PBEsol on HSE06 geometries predicts that a substitutional S impurity at the O site adjacent to a substitutional N impurity at the O site in wurtzite ZnO [No. 186] (charge 0, spin 1/2, about Cs symmetry, nucleus: Zn with 2 O at 1.95 Å, 1 N at 1.98 Å and 1 S at 2.26 Å, 1.98 Å from the atom with the most spin) has a CQ(⁶⁷Zn) of 21.2 MHz and a ∫(ρ↑ − ρ↓) dV over the atom's Voronoi cell of 0.043 electrons.